Calculated properties

| Crystal | Symmetry | Case | Method | Remark | Result |
|---|---|---|---|---|---|
| Co$_3$Pd | P6$_3$/mmc, hexagonal | - | DFT (r2SCAN) | - | formation enthalpy -0.01 eV atom⁻¹ |
| MoN$_6$Sc$_5$ | C2/m, monoclinic | substitutional fluorine impurity at the nitrogen site (site 2 of 2), sublattice concentration 1/18 | r²SCAN+D3(BJ)-ATM | - | density of electronic states g(E) within roughly 0.4 eV on either side of the Fermi level 0.324 states/eV per atom |
| Cd$_3$PbSe$_2$Te$_2$ | Pm, monoclinic | neutral tellurium-site vacancy (next to 4 Cd), cell size N$_{atoms}$ = 32 | hybrid DFT (HSE06) | - | mean outward NN displacement Δr around the defect -0.204 Å; max. displacement of host atoms 0.924 Å |
| Zr5AlPb2 | I4/mcm | (101) surface, 12.3 Å film | DFT (LDA) | - | density of electronic states g(E) within roughly 0.2 eV on either side of the Fermi level 1.080 states/eV per atom |
| Au$_2$Ba$_4$O$_8$Sr | I4/mmm, tetragonal | neutral barium interstitial, pure-element reservoirs, 30-atom supercell | hybrid DFT (HSE06) | doubtful: it includes the strain energy of another functional's geometry | formation enthalpy 0.56 eV |
| In3GaAs3Sb | R3m | - | hybrid DFT (HSE06) | - | calculated width of the largest electronic gap close to E$_F$ 0.342 eV; calculated energy gap between occupied and unoccupied states 0.342 eV |
| F$_2$O$_9$Pb$_2$Ti$_4$ | C2/m, monoclinic | neutral lead interstitial, cell size N$_{atoms}$ = 34 | DFT (r2SCAN) | - | max. displacement of host atoms 1.098 Å |
| germanium disulfide (GeS$_2$) | Fdd2, orthorhombic | substitutional iron impurity at the germanium site (site 1 of 2), sublattice concentration 1/12 | DFT (LDA) | doubtful: it includes the strain energy of another functional's geometry | energy of substitution 1.86 eV |
| HfNb$_2$Sn | P2$_1$/m, monoclinic | - | PBEsol+DMFT | - | largest screened d-shell local moment in the paramagnetic phase 0.121 μB; maximum equal-time d-shell moment 1.740 μB; quasiparticle mass renormalization 1.084 |
| Pd$_5$Sr$_4$Zn$_3$ | P-6m2, hexagonal | substitutional magnesium impurity at the zinc site (site 2 of 2), sublattice concentration 1/9 | DFT (r2SCAN) | - | energy of substitution 0.38 eV |
| Pd$_3$Pt$_4$Si$_8$Ti | Pm, monoclinic | substitutional gallium impurity at the platinum site (site 3 of 4), sublattice concentration 1/8 | hybrid DFT (HSE06) | - | energy of substitution 2.59 eV |
| Ni$_3$Ta$_2$ | P4/nmm, tetragonal | substitutional vanadium impurity at the tantalum site (10-fold site), sublattice concentration 1/16 | HISS | - | density of electronic states g(E) within roughly 0.4 eV on either side of the Fermi level 0.301 states/eV per atom |
| GaY$_4$Zn$_3$ | R-3m, rhombohedral | neutral yttrium-site vacancy (next to 1 Ga and 7 Zn), pure-element reservoirs, 32-atom supercell | r²SCAN+rVV10 | doubtful: it includes the strain energy of another functional's geometry | formation enthalpy 2.60 eV |
| Al$_3$CoSn$_2$Zr$_3$ | P31m, trigonal | - | DFT (r2SCAN) | - | unit-cell parameter a 7.021 Å; length of lattice vector c 3.997 Å |
| Co$_3$HfZr$_2$(10-10) slab | P-3m1, trigonal | t$_{film}$ = 3.8 Å | DFT-PBEsol | - | E$_{vac}$ − E$_F$ 3.43 eV |
| MgSe$_2$Zn | Pna2$_1$, orthorhombic | - | DFT (r2SCAN) | - | formation enthalpy -1.15 eV atom⁻¹ |